First-principles data

Formula, Symmetry, System, Theory, Remark, Result
gas-phase reaction Ru(CO)4(NCMe) → Ru(CO)4 + MeCN, -, NCMe: acetonitrile, a collision-limit estimate on PBE0-D3(BJ), not checked against measurements, log10 of an upper bound on the high-pressure rate constant in s⁻¹ (200 °C) 8.3; log10 of an upper bound on the high-pressure rate constant in s⁻¹ (300 °C) 10.0; log10 of an upper bound on the high-pressure rate constant in s⁻¹ (400 °C) 11.2
bare Ru(0001), -, "band of the Ru-C stretch of CH2 bonded to C and three Ru (mixed with the skeletal bend at Ru bonded to C and 9 Ru; one mode per cell) at the reacting site before the step Et* + H* → C2H6 (earlier: C2H6 dissociates at a bond to H), 1.0 nm² cell", r²SCAN+rVV10, not checked against measurements, "infrared intensity (per cell, field normal to the surface) 0.1 km/mol"
clean tungsten (110) surface, -, "inhibitor layer of acetic acid (bound by AcOH → C2H3O2* + ½ H2), 1.48 nm² periodic slab model", rev-vdW-DF2//r²SCAN+rVV10, r2SCAN+rVV10 missed its lab check on layers' densities and losses, reaction energy per added molecule (from 0 to 0.7 per nm²) -2.10 eV; reaction energy per added molecule (from 0.7 to 1.3 per nm²) -2.14 eV; reaction energy per added molecule (from 1.3 to 2.7 per nm²) -2.15 eV; reaction energy per added molecule (from 2.7 to 3.4 per nm²) -2.21 eV; reaction energy per added molecule (from 3.4 to 4 per nm²) -2.29 eV; reaction energy per added molecule (from 4 to 4.7 per nm²) -2.20 eV
interstitial H near the interface of amorphous HfO2 on amorphous InGaZnO4, -, "1.3 Å into the amorphous HfO2 from interface 1, bonded to 1 O at charge +1, bonded to 2 Hf at charge -1", r2SCAN, one site in one model; shallow levels aren't counted, stable charge across the gap of amorphous InGaZnO4 1 e
β-Si₃N₄, -, "H interstitial defect neighboring a substitutional Ti impurity at the Si site, charge 0, spin 1/2, about Cs symmetry, nucleus: Ti with 5 N at 1.91 to 2.54 Å and 1 H at 2.32 Å, part of the defect and with the most spin", PBEsol on HSE06 geometries, "transition-metal guests' couplings missed their lab check; the orbital term is left out, and may be large", axial ⁴⁷Ti hyperfine coupling b (A∥ = a + 2b) 11.1 MHz
amorphous Al2O3 with 7.2 F per nm², -, "Cl atom (bonded to B, and to Al of the surface; Cl-B 1.88 Å, Cl-surface Al 2.59 Å) of intact adsorbed BCl3, coverage 0.90 per nm²", r²SCAN+rVV10, "one small patch, and a learned potential made the glass; the surface is metastable, as it has a lower form; partly dissociated, with a bond stretched by over 18%; at best metastable, as a reacted form is lower; a bond of the surface opens", height above the adsorbate-free surface's top heavy atom 2.0 Å
BeSe, F4̄3m, "glide on (001) with slip vector 1/2[110], d = 1.29 Å between the atomic planes on either side of the cut", HSE06 on r²SCAN geometries, not checked against measurements, unstable stacking fault energy (also relaxed sideways) 2760 mJ/m²
gaseous Ta(OH)⁻, -, "quartet, anion of: hydroxotantalum", ωB97X-D3(BJ), -, zero-point energy 0.302 eV
"Ba-doped m-HfO₂ (P21/c), 3.12 cat% Ba, with 1.56% compensating O vacancies", -, "cell and ions relaxed to zero stress, single Hf₃₁BaO₆₃ SQS cell", r²SCAN+rVV10, -, mean static permittivity (at fixed strain) 17.6; lowest principal static permittivity (at fixed strain) 14.6; middle principal static permittivity (at fixed strain) 18.7; highest principal static permittivity (at fixed strain) 19.5
gas-phase ligand exchange between SiF₄ and BH₃ to form SiHF₃ and BH₂F, -, -, transition-state theory with Eckart tunneling on PW6B95-D3(BJ)//ωB97X-D3(BJ), not checked against measurements, "log10 of the rate constant in cm³ molecule⁻¹ s⁻¹ (100 °C, high-pressure limit) -20.0; log10 of the rate constant in cm³ molecule⁻¹ s⁻¹ (200 °C, high-pressure limit) -18.4; log10 of the rate constant in cm³ molecule⁻¹ s⁻¹ (300 °C, high-pressure limit) -17.4; log10 of the rate constant in cm³ molecule⁻¹ s⁻¹ (400 °C, high-pressure limit) -16.7"
bare Cu(100) substrate, -, "ordered monolayer of the phosphonic acid C6H7O3P (R-PO(OH)2 → RPO3H* + ½ H2, R = phenyl), 3.94 molecules/nm², 2 per cell", rev-vdW-DF2, -, mean number of bonds to the surface 3 per molecule; mean bond length from the molecule's O to the surface's Cu 2.15 Å
clean CoSi₂(111) surface with Si–Co–Si trilayer termination, -, "F atom (bonded to Ti, and to Si of the surface; one of 2 alike) of intact adsorbed TiF4, adsorbate coverage of 0.91 per nm²", RPBE ΔSCF on r²SCAN+rVV10 geometries, "its lab check passed, but had no case like this", "core-level F 1s binding energy (from the Fermi level, calibrated to one measured line) 685.50 eV"
pristine (100) surface of TiN, -, "reaction [C6H6N]* + Ru(dmbd)(CO)3 → [C6H6N]Ru(dmbd)(CO)2* + CO (Ru(dmbd)(CO)3 = tricarbonyl(2,3-dimethylbutadiene)ruthenium) at a full inhibitor layer of aniline (bound by aniline → C6H6N* + ½ H2; 4.5 per nm²), 1.78 nm² surface unit cell, gas-phase pressure of 10 Pa", transition-state theory on optB88-vdW//r²SCAN+rVV10, "not checked against measurements; from a constrained structure, not a true saddle; its electronic state is in doubt; the final products' energy is unknown; with estimated vibrations", "log10 of the net rate per site in s⁻¹, ignoring competing reactions (150 °C) -54.8; log10 of the net rate per site in s⁻¹, ignoring competing reactions (250 °C) -45.0; log10 of the net rate per site in s⁻¹, ignoring competing reactions (350 °C) -38.3"
gas-phase reaction Mo(CO)5 + Si(OH)(OSiH3)3 → MoH(OSi(OSiH3)3)(CO)5, -, second reactant: a molecular model of a lone silanol; surface modeled: silica, transition-state theory with Eckart tunneling on PBE0-D3(BJ)//ωB97X-D3(BJ), not checked against measurements, "log10 of the rate constant in cm³ molecule⁻¹ s⁻¹ (100 °C, high-pressure limit) -26.2; log10 of the rate constant in cm³ molecule⁻¹ s⁻¹ (200 °C, high-pressure limit) -24.3; log10 of the rate constant in cm³ molecule⁻¹ s⁻¹ (300 °C, high-pressure limit) -22.9; log10 of the rate constant in cm³ molecule⁻¹ s⁻¹ (400 °C, high-pressure limit) -22.0"
"Mg-Si co-doped h-BN-like GaN (25% Mg, 25% Si of cation sites), constrained to be planar", -, "cell and ions relaxed to zero stress, single Ga₂₄Mg₁₂Si₁₂N₄₈ SQS cell", r²SCAN+rVV10, -, volume per cation site 21.12 Å³; c/a ratio 1.344
isolated slab with 6 metal-atom layers built from bulk P42/nmc Hf₀.₅Zr₀.₅O₂ in the (001) orientation, -, "indexing cell: 3.6 × 3.6 × 5.2 Å, cation order: alternating Hf/Zr planes, HCl coverage: 2 per 26 Å² cell on each face", r²SCAN on r²SCAN+rVV10 geometries, not checked against measurements, "surface energy (mean of both faces, relative to the crystal and free HCl at 0 K) -0.15 J/m2; energy relative to the bulk monoclinic (P21/c) phase and free HCl at 0 K 72.7 meV per cation; energy of the crystal that it was cut from relative to the bulk monoclinic (P21/c) phase 113.7 meV per cation; energy change from the bare film (per HCl taken up, negative if favorable) -1.264 eV"
C, Fd-3m, "Sn on C's site next to interstitial H, charge +1, atom: C with 1 H at 1.03 Å, 3 C at 1.55 Å and 1 Sn at 1.95 Å, 1.0 Å from the defect", r²SCAN ΔSCF, such values missed their lab check; it made C-H's shift too negative, core-level C 1s binding-energy shift (relative to the perfect crystal) 0.57 eV
oxygen vacancy (V_O) close to the interface between amorphous HfO₂ and amorphous Al₂O₃, -, "d_int = 0.1 Å (in a-Al₂O₃, from interface #1)", r2SCAN, one site in one model; shallow levels aren't counted; probably a metastable form; a lower structure may be missing, stable charge with the Fermi level at the VBM of amorphous HfO2 2 e
"aqueous conversion of [In(HCO3)(OH)(H2O)4]⁺ (octahedral, singlet, ligand bound by 1 O, protonated at O) to [In(HCO3)(OH)(H2O)5]⁺ (pentagonal bipyramidal, singlet, ligand bound by 1 O, protonated at O)", -, "balanced by liquid water; ligand, in any protonation state: carbonate", PBE0-D3(BJ)/SMD//B3LYP-D4 with no outer waters, not checked against measurements, standard Gibbs energy change at 25 °C 23.7 kJ/mol
Rh, Fm3̄m, Ni solute, RPBE on r²SCAN geometries, the same calculation in r2SCAN missed its lab check on differences between solutes, "equilibrium activation energy of diffusion by vacancies, from its most stable site 3.21 eV"
otherwise bare Si(001)-(2×1), -, "reaction SiH2Cl* → SiH2* + Cl* (decomposition of an adsorbed fragment; the group's Cl moves to a surface Si atom that is three or more bonds from its site, and its Si atom bonds to a surface Si atom that is two bonds from its site) at the two atoms of one dimer (Si-SiH2Cl and Si-Cl), 2.36 nm² simulation cell", r²SCAN+rVV10, "a state with two lone dangling bonds may have a lower, spin-polarized form", zero-point correction to the reaction energy 0.00 eV
Hf replacing one Si atom in the outermost atomic layer of the Si-terminated (112) surface of tetragonal MoSi₂, -, -, BEEF-vdW on rescaled rev-vdW-DF2 geometries, the same calculation in rev-vdW-DF2 missed its lab check on pure metals, "substitution energy (Hf taken from solid Hf, Si returned to solid Si) -0.05 eV; segregation energy (from the like site 4.4 Å deep, negative if this site is favored) -1.22 eV"
monoclinic HfO₂, P2₁/c, "substitutional In impurity at the Hf site, charge 0, spin 1/2, about C1 symmetry, nucleus: Hf with 7 O at 2.07 to 2.18 Å, 2.07 Å from the atom with the most spin", PBEsol on HSE06 geometries, "a lower, rearranged state exists; the isotropic part lacks core polarization", isotropic ¹⁷⁷Hf hyperfine coupling a -16.8 MHz; axial ¹⁷⁷Hf hyperfine coupling b (A∥ = a + 2b) 0.48 MHz
the reaction Cu(acac)2* → Cu(CH3C(O)CHC(CH2)O)(acac)* + H* on Al-terminated θ-CuAl2(001) precovered with 1.1 acac per nm², -, "1.83 nm² cell, acac: acetylacetonate", harmonic transition-state theory on r²SCAN+rVV10//rev-vdW-DF2, "the same calculation in rev-vdW-DF2 missed its lab check on clean surfaces' barriers; may be too fast, as any rise to the separated fragments isn't counted", "log10 of the reaction probability per collision from the gas (300 °C, if the layer doesn't block it) 0.0"